Calculated properties

| formula | system | theory | remark | Rice-Wang strengthening energy per solute atom (positive = strengthening, negative = embrittling), solute left at its as-cleaved site [eV] |
|---|---|---|---|---|
| Ir solute at the Σ13 (510)/[001] symmetrical tilt grain boundary of bcc Mo | Γ = 1/0.76 atoms/nm² | RPBE | only its sign in r2SCAN was checked against measurements | -0.39 |